First-principles data

Compound & Symmetry & System & Functional & Remark & Result \\
\hline
RuSi$_2$ (ruthenium silicide) & Fm$\bar{3}$m & lattice parameters set to CoSi$_2$ values & r2SCAN & - & lowest zone-center optical phonon frequency (negative if imaginary) 388.2 cm⁻¹ \\
PbZnSSe & P3m1 & - & MACE-MPA-0 (machine-learned potential) & - & lowest zone-center optical phonon frequency (negative if imaginary) 26.36 cm⁻¹ \\
rock-salt ScS & Fm$\bar{3}$m & biaxially strained by +1% in the (001) plane & r2SCAN & - & lowest zone-center optical phonon frequency (negative if imaginary) 295.7 cm⁻¹ \\
PdNi$_4$Si$_{10}$ (palladium nickel silicide) & Immm & - & PET-OMat-S (machine-learned potential) & - & lowest zone-center optical phonon frequency (negative if imaginary) 73.36 cm⁻¹ \\
CsAgPb2I6 & P4/mmm & - & PET-OMAD-S (machine-learned potential) & - & lowest zone-center optical phonon frequency (negative if imaginary) -63.37 cm⁻¹ \\
LaIr$_3$Si$_2$ (lanthanum iridium silicide) & P6/mmm & - & PET-MAD-S 1.6 (machine-learned potential) & - & lowest zone-center optical phonon frequency (negative if imaginary) 68.48 cm⁻¹ \\
ordered Sc$_{0.5}$In$_{0.5}$N & P4/mmm & - & PBEsol & - & lowest zone-center optical phonon frequency (negative if imaginary) 150.3 cm⁻¹ \\
CoNiAl2 & P4/mmm & +2.4% biaxial strain in the (100) plane, other dimensions held & EAM (force field) & - & lowest zone-center optical phonon frequency (negative if imaginary) 154.0 cm⁻¹ \\
Ge$_2$HfTiO$_6$ & I4mm & - & MACE-MPA-0 (machine-learned potential) & - & lowest zone-center optical phonon frequency (negative if imaginary) -155.0 cm⁻¹ \\
intermetallic CoAgZn$_2$ & P4/mmm & biaxially strained by +1% in the (001) plane & PET-MAD-S 1.6 (machine-learned potential) & - & lowest zone-center optical phonon frequency (negative if imaginary) 96.26 cm⁻¹ \\
Pt$_2$Si (platinum silicide) & I4/mmm & biaxially strained by +0.5% in the (001) plane & PBE & - & lowest zone-center optical phonon frequency (negative if imaginary) 135.4 cm⁻¹ \\
CaCdCl$_4$ (calcium cadmium chloride) & - & ultrathin sheet, -3% in-plane uniaxial strain perpendicular to the shortest lattice vector & PET-OMat-S (machine-learned potential) & - & lowest zone-center optical phonon frequency (negative if imaginary) 52.24 cm⁻¹ \\
intermetallic NbMo$_2$ & Fmmm & - & PET-MAD-S 1.6 (machine-learned potential) & - & lowest zone-center optical phonon frequency (negative if imaginary) 121.7 cm⁻¹ \\
Bi2OTeCl2 & P-4m2 & - & SevenNet-l3i5 (machine-learned potential) & - & lowest zone-center optical phonon frequency (negative if imaginary) -190.8 cm⁻¹ \\
Al4SbAs3 & P-43m & - & PBEsol+D3(BJ) & - & lowest zone-center optical phonon frequency (negative if imaginary) 73.48 cm⁻¹; extraordinary minus ordinary refractive index 0.000 \\
ZrIn$_3$N$_4$ (zirconium indium nitride) & Pm$\bar{3}$m & - & r2SCAN & - & lowest zone-center optical phonon frequency (negative if imaginary) 122.8 cm⁻¹ \\
ordered TiSi$_{0.5}$Ge$_{0.5}$ & P2/m & - & r2SCAN & - & lowest zone-center optical phonon frequency (negative if imaginary) 95.66 cm⁻¹ \\
CoO (cobalt oxide) & P4$_2$/mmc & - & PET-OMat-S (machine-learned potential) & doubtful: it relaxed to a cell whose proportions differ from the given one's by over 8% & lowest zone-center optical phonon frequency (negative if imaginary) 140.1 cm⁻¹ \\
wurtzite BP & - & P = 5 GPa & WC & - & lowest zone-center optical phonon frequency (negative if imaginary) 203.1 cm⁻¹ \\
Rb$_2$PtC$_2$ (rubidium platinum carbide) & P$\bar{3}$m1 & - & PBE & - & lowest zone-center optical phonon frequency (negative if imaginary) 35.62 cm⁻¹ \\
Li$_2$BiNbO$_6$ (lithium bismuth niobium oxide) & R3 & - & PET-OMat-S (machine-learned potential) & - & lowest zone-center optical phonon frequency (negative if imaginary) 142.6 cm⁻¹ \\
intermetallic HfNbMo$_2$ & P2/m & - & PET-MAD-S 1.6 (machine-learned potential) & - & lowest zone-center optical phonon frequency (negative if imaginary) 111.4 cm⁻¹ \\
ordered Ge$_{0.5}$Si$_{0.5}$O$_2$ & Cmmm & +3.38% shear deformation between [001] and [100] & PBE+D3(BJ) & - & lowest zone-center optical phonon frequency (negative if imaginary) 160.5 cm⁻¹ \\
CsCl-type LiAg & Pm$\bar{3}$m & uniaxial strain ε = +2% along [110] & PET-OMat-S (machine-learned potential) & - & lowest zone-center optical phonon frequency (negative if imaginary) 298.6 cm⁻¹ \\